Simulation summary

When NiZnP (Pnma) is calculated with DFT (r2SCAN), the volume is 12.9 Å³/atom. We ran the study of a defect (r2SCAN+rVV10, against HSE06's band edges) on a hydrogen interstitial (H_i) in KZnSb (P-6m2) and found that its defect's formation energy in mid-gap, under the growth that favours it is 0.74 eV. When the (100) facet of rocksalt YSe is calculated with r2SCAN+rVV10, the surface energy is 0.63 J/m2. When 1H-CaAlSi is calculated with DFT (r2SCAN), the volume is 22.3 Å³/atom.